Task: estimate the r2SCAN result for Y2Ru2I (P-6m2) (remark: the magnetic order is undecided).
Answer: maximum local moment m_max 0.52 Bohr magnetons, μ_0M 0.10 T, magnitude of the spin polarisation of the Fermi-level density of states 14 % and E(lowest non-FM order) − E(FM) 1 meV per magnetic atom

Q: What does r2SCAN+rVV10 give for ZrTeI (Pmn21)?
A: The volume is 32.0 Å³/atom.

Task: estimate the r2SCAN+rVV10 result for a (211) slab of LaIn3 (Pm-3m).
Answer: work function 3.63 eV

Q: What does HSE06 defect energies with PBEsol corrections in mass action give for aluminum-doped 4H-SiC with a doping concentration of 10^17.5 cm⁻³, annealed at 1200 °C after growth at 1800 °C, an anion share of 0.5 and a hydrogen pressure of 10^−1 bar (remark: hydrogen from H2 or its compound with the anion, whichever gives it the lower chemical potential)?
A: The decimal logarithm of the hole number density per cubic centimetre is 16.71, the base-10 logarithm of the compensating charge per cubic centimeter is 12.99, the log₁₀ solid solubility (cm⁻³) is 19.71 and the solute supersaturation Δμ is -1.54 eV.

Q: What does VASP (PBEsol) give for WS2 with Nb impurities at 10^20.7 cm⁻³, grown at 1100 °C under conditions corresponding to 0.8 on a scale from anion-poor (0) to anion-rich (1)?
A: The decimal logarithm of the hole number density per cubic centimetre is 20.70, the acceptor level measured from the valence-band edge is 0.110 eV, the log₁₀ solid solubility (cm⁻³) is 20.93 and the solute supersaturation Δμ is -0.184 eV.

Task: estimate the r2SCAN result for PrCoSb2 (P4/nmm).
Answer: volume 24.1 Å³/atom

Task: estimate the VASP (PBEsol) result for 1050 °C-grown GaN + 15% AlN alloy (anion share 1, Mg dopant at 10^16.2 atoms/cm³).
Answer: acceptor level measured from the valence-band edge 0.223 eV

Task: estimate the r2SCAN result for YPd2Cu2Ag (Imm2).
Answer: mass density 9.19 g cm⁻³, energy relative to the most stable decomposition products -22 meV per atom, cohesion energy 4.32 eV/atom and D(E_F) 0.26 per eV per atom

Task: estimate the r2SCAN result for GdMn2Ge2 (I4/mmm) (remark: the magnetic order is undecided).
Answer: net magnetization 0.00 μB/atom
In experiments on GdMn2Ge2 (I4/mmm), the saturation moment per atom is 0.72 μB (ThCr2Si2 type, 4.2 K, at 120 kOe).

Task: estimate the a learned potential, which relaxed it where DFT didn't result for HfIrGa (Pnma).
Answer: volume from machine-learning force field relaxation without DFT refinement 16.87 Å³/atom, formation energy after relaxation with a machine-learned potential only -0.853 eV/atom and distance to the convex hull for the structure optimised solely with a machine-learnt potential 55 meV per atom

Q: What does our DFT code (PBE) give for Ir(111) with a surface layer of Au3Pd (T = 150 °C, strain = +1%)?
A: The mean d-band energy is -3.61 eV, the minimum energy change for swapping with a second-layer atom is 0.84 eV, the CO adsorption energy E_ads is -1.07 eV, the ν_M–CO (atop) is 414 1/cm and the fractional surface coverage (θ) of CO is 0.22 ML.

Task: estimate the HSE06 result for Cs2Mg2(SO4)3 (P3).
Answer: calculated energy gap 6.03 eV

Q: What does PET-MAD, by classical dynamics give for Cu3ZnScS4 (R3m) (element: Cu, temperature: 600, vacancies: 0)?
A: The activation energy for Cu diffusion in the perfect crystal from MD with a universal potential is 0.27 eV.

Q: What does r2SCAN give for ThCu2P2 (P-3m1)?
A: The E_f is -0.88 eV/atom.

Q: What does r2SCAN give for Na2BaAgH5 (I4/mcm)?
A: The volume is 14.6 Å³/atom.

Q: What does VASP (PBEsol with hybrid band edges) give for WSe2 with Nb impurities at 10^20.55 cm⁻³, grown at 900 °C under conditions corresponding to 0.5 on a scale from anion-poor (0) to anion-rich (1) (remark: an upper limit)?
A: The base-10 logarithm of the compensating charge per cubic centimeter is 12.